Within r²SCAN+rVV10 shifted to the HSE06 gap, PuRbGeSe₃ (space group P2₁/m) is found to have a refractive index n (λ → ∞) of 2.60, a high-frequency relative permittivity of 6.76, a RI at 589 nm of 2.92, a static electronic birefringence of 0.554, a birefringence at a wavelength of 589 nm of 0.772 and a photon energy at which the direct absorption coefficient reaches 1 μm⁻¹ of 1.48 eV.

Within r²SCAN+rVV10 shifted to the HSE06 gap, C₂H₇CuNO₆P₂ (space group P2₁/c) is found to have a refractive index n (λ → ∞) of 1.62, a high-frequency relative permittivity of 2.61, a RI at 589 nm of 1.63, a static electronic birefringence of 0.048, a birefringence at a wavelength of 589 nm of 0.052 and an Abbe value of 65.

NiTeO₂ (space group P1) was studied in r²SCAN+U shifted to the HSE06 gap, where its refractive index n (λ → ∞) equals 2.29, its high-frequency relative permittivity equals 5.26, its RI at 589 nm equals 2.47, its static electronic birefringence equals 0.138, its birefringence at a wavelength of 589 nm equals 0.223 and its photon energy at which the direct absorption coefficient reaches 1 μm⁻¹ equals 2.73 eV.

Within r²SCAN shifted to the HSE06 gap, Ca₂Na₃SbS₆ (space group C2/m) is found to have a refractive index n (λ → ∞) of 2.27, a high-frequency relative permittivity of 5.15, a RI at 589 nm of 2.66, a static electronic birefringence of 0.076, a birefringence at a wavelength of 589 nm of 0.267 and a photon energy at which the direct absorption coefficient reaches 1 μm⁻¹ of 1.96 eV.

C₈H₆N₃NaO₂ (space group C2/c) was studied in r²SCAN+rVV10 shifted to the HSE06 gap, where its refractive index n (λ → ∞) equals 1.78, its high-frequency relative permittivity equals 3.15, its RI at 589 nm equals 1.83, its static electronic birefringence equals 0.149, its birefringence at a wavelength of 589 nm equals 0.166 and its Abbe value equals 20.

NpSc₂NiO₈ (space group C2/m) was studied in r²SCAN+U shifted to the HSE06 gap, where its refractive index n (λ → ∞) equals 2.35, its high-frequency relative permittivity equals 5.52, its RI at 589 nm equals 2.56, its static electronic birefringence equals 0.300, its birefringence at a wavelength of 589 nm equals 0.286 and its photon energy at which the direct absorption coefficient reaches 1 μm⁻¹ equals 2.19 eV.

CuAgF₆ (space group P312) was studied in r²SCAN shifted to the HSE06 gap, where its refractive index n (λ → ∞) equals 2.28, its high-frequency relative permittivity equals 5.21, its RI at 589 nm equals 2.58, its static electronic birefringence equals 0.156, its birefringence at a wavelength of 589 nm equals 0.226 and its photon energy at which the direct absorption coefficient reaches 1 μm⁻¹ equals 2.95 eV.

CdNa₂SiS₄ (space group I4̄) was studied in r²SCAN shifted to the HSE06 gap, where its refractive index n (λ → ∞) equals 2.03, its high-frequency relative permittivity equals 4.14, its RI at 589 nm equals 2.11, its static electronic birefringence equals 0.028, its birefringence at a wavelength of 589 nm equals 0.026 and its Abbe value equals 20.

Within r²SCAN shifted to the HSE06 gap, TaLaBa₂O₆ (space group Fm3̄m) is found to have a refractive index n (λ → ∞) of 2.01, a high-frequency relative permittivity of 4.04, a RI at 589 nm of 2.05, an Abbe value of 35, a photon energy at which the direct absorption coefficient reaches 1 μm⁻¹ of 5.17 eV and a theoretical E_onset − E_g of 0.20 eV.

MnDyCsBr₆ (space group P312) was studied in r²SCAN+U+rVV10 shifted to the HSE06 gap, where its refractive index n (λ → ∞) equals 1.74, its high-frequency relative permittivity equals 3.03, its RI at 589 nm equals 1.78, its static electronic birefringence equals 0.010, its birefringence at a wavelength of 589 nm equals 0.013 and its Abbe value equals 31.

MgSeO4 (space group Cmcm) was studied in r²SCAN shifted to the HSE06 gap, where its refractive index n (λ → ∞) equals 1.71, its high-frequency relative permittivity equals 2.92, its RI at 589 nm equals 1.73, its static electronic birefringence equals 0.032, its birefringence at a wavelength of 589 nm equals 0.033 and its Abbe value equals 56.

AgNO₃ (space group R3m) was studied in r²SCAN shifted to the HSE06 gap, where its refractive index n (λ → ∞) equals 1.83, its high-frequency relative permittivity equals 3.35, its RI at 589 nm equals 1.87, its static electronic birefringence equals 0.342, its birefringence at a wavelength of 589 nm equals 0.378 and its Abbe value equals 26. In experiments on AgNO3 (Pbca), the refractive index is 1.744 (293 K).

Within r²SCAN+rVV10 shifted to the HSE06 gap, C₁₁H₉F₂N₃O₂ (space group P2₁) is found to have a refractive index n (λ → ∞) of 1.70, a high-frequency relative permittivity of 2.91, a RI at 589 nm of 1.74, a static electronic birefringence of 0.019, a birefringence at a wavelength of 589 nm of 0.019 and an Abbe value of 30.

RbO₂F₂ (space group P1̄) was studied in r²SCAN+rVV10 shifted to the HSE06 gap, where its refractive index n (λ → ∞) equals 1.98, its high-frequency relative permittivity equals 3.92, its static electronic birefringence equals 1.338, its birefringence at a wavelength of 589 nm equals 3.050, its photon energy at which the direct absorption coefficient reaches 1 μm⁻¹ equals 2.36 eV and its theoretical E_onset − E_g equals 0.04 eV.

CdCe₂N₂Te₂ (space group P4₂/nmc) was studied in r²SCAN shifted to the HSE06 gap, where its refractive index n (λ → ∞) equals 3.31, its high-frequency relative permittivity equals 10.9, its RI at 589 nm equals 3.91, its static electronic birefringence equals 0.153, its birefringence at a wavelength of 589 nm equals 0.018 and its photon energy at which the direct absorption coefficient reaches 1 μm⁻¹ equals 1.33 eV.

Within r²SCAN+U shifted to the HSE06 gap, MgMn₅TiP₆O₂₄ (space group P1) is found to have a refractive index n (λ → ∞) of 1.79, a high-frequency relative permittivity of 3.19, a RI at 589 nm of 1.87, a static electronic birefringence of 0.115, a birefringence at a wavelength of 589 nm of 0.200 and a photon energy at which the direct absorption coefficient reaches 1 μm⁻¹ of 2.58 eV.

VO₂F (space group Cc) was studied in r²SCAN shifted to the HSE06 gap, where its refractive index n (λ → ∞) equals 2.17, its high-frequency relative permittivity equals 4.70, its RI at 589 nm equals 2.27, its static electronic birefringence equals 0.164, its birefringence at a wavelength of 589 nm equals 0.167 and its Abbe value equals 15.

Within r²SCAN+U shifted to the HSE06 gap, VPbNaF₆ (space group P3̄1c) is found to have a refractive index n (λ → ∞) of 1.56, a high-frequency relative permittivity of 2.43, a RI at 589 nm of 1.57, a static electronic birefringence of 0.006, a birefringence at a wavelength of 589 nm of 0.006 and an Abbe value of 49.

Bi₂Te₇Cl₈ (space group P1̄) was studied in r²SCAN shifted to the HSE06 gap + spin-orbit coupling, where its refractive index n (λ → ∞) equals 2.96, its high-frequency relative permittivity equals 8.78, its RI at 589 nm equals 3.39, its static electronic birefringence equals 0.739, its birefringence at a wavelength of 589 nm equals 1.039 and its photon energy at which the direct absorption coefficient reaches 1 μm⁻¹ equals 1.01 eV.

Within r²SCAN+rVV10 shifted to the HSE06 gap, C₂H₆BaN₈O₄ (space group C2/c) is found to have a refractive index n (λ → ∞) of 1.71, a high-frequency relative permittivity of 2.93, a RI at 589 nm of 1.74, a static electronic birefringence of 0.251, a birefringence at a wavelength of 589 nm of 0.267 and an Abbe value of 42.

SnCrTlCl₆ (space group P312) was studied in r²SCAN+U+rVV10 shifted to the HSE06 gap, where its refractive index n (λ → ∞) equals 1.99, its high-frequency relative permittivity equals 3.98, its RI at 589 nm equals 2.09, its static electronic birefringence equals 0.062, its birefringence at a wavelength of 589 nm equals 0.072 and its photon energy at which the direct absorption coefficient reaches 1 μm⁻¹ equals 2.60 eV.

BiZnSr₂N (space group P2₁/m) was studied in r²SCAN+rVV10 shifted to the HSE06 gap, where its refractive index n (λ → ∞) equals 3.10, its high-frequency relative permittivity equals 9.58, its RI at 589 nm equals 3.77, its static electronic birefringence equals 0.739, its birefringence at a wavelength of 589 nm equals 0.645 and its photon energy at which the direct absorption coefficient reaches 1 μm⁻¹ equals 0.87 eV.

Pb3Bi2Se2S4 (space group R-3m) was studied in r²SCAN+rVV10 shifted to the HSE06 gap, where its refractive index n (λ → ∞) equals 3.78, its high-frequency relative permittivity equals 14.3, its RI at 589 nm equals 4.83, its static electronic birefringence equals 0.097, its birefringence at a wavelength of 589 nm equals 0.436 and its photon energy at which the direct absorption coefficient reaches 1 μm⁻¹ equals 1.38 eV.

PaBa₂KSe₅ (space group Immm) was studied in r²SCAN+rVV10 shifted to the HSE06 gap, where its refractive index n (λ → ∞) equals 2.31, its high-frequency relative permittivity equals 5.35, its RI at 589 nm equals 2.63, its static electronic birefringence equals 0.105, its birefringence at a wavelength of 589 nm equals 0.049 and its photon energy at which the direct absorption coefficient reaches 1 μm⁻¹ equals 2.19 eV.